DFT results

crystal; symmetry; case; functional; volume [Å^3/atom]
SiGe; P63/mmc; -2.4% uniaxial strain along [11-20]; Tersoff (force field); 21.0